Simulation summary

HSE06 run on SrMgAl4 (space group P6/mmm) (remark: doubtful: it includes the strain energy of another functional's geometry) finished: heat of formation = -0.16 eV atom⁻¹
LAK run on tetragonal Hf2Mn (space group No. 139), cell parameters taken from Ta2Mn finished: N(E) within ~0.2 eV of EF = 0.951 states/eV per atom, mean Fermi velocity ⟨vF⟩ = 3.421 10⁵ m/s
SevenNet-0 (machine-learned potential) run on NbMo3CN3 (space group P3m1) finished: C44 = 92.76 GPa, Hill-averaged Poisson ratio = 0.353, vL (polycrystal) = 7.357 km/s, vt (polycrystal) = 3.505 km/s, Debye characteristic temperature from elastic data = 532.8 K
HSE06 run on hexagonal MgSc2N (space group No. 194), +1.5% biaxial strain parallel to (0001) finished: calculated E_gap = 0.00 eV
PBEsol run on cubic ordered CsCd0.5Zn0.5F3 (space group No. 225) finished: min. optical phonon freq. at Γ (imag. as negative) = 80.81 1/cm
r2SCAN run on orthorhombic NaLi2AgI4 (space group No. 39) finished: heat of formation = -1.24 eV atom⁻¹
r2SCAN run on tetragonal MoRh3Al2 (space group No. 123), +1.5% [001] uniaxial strain finished: mean strain normal to the load axis = -0.470 %
r²SCAN+D3(BJ) run on Sn5SSe9 (space group P3m1) finished: directional harmonic mean hole mass ⟨1/mh*⟩⁻¹ = 0.587 m0, Hill shear modulus = 20.06 GPa, isotropic Young's modulus in the Voigt–Reuss–Hill (VRH) scheme = 49.90 GPa, C11 = 113.2 GPa, C12 = 30.33 GPa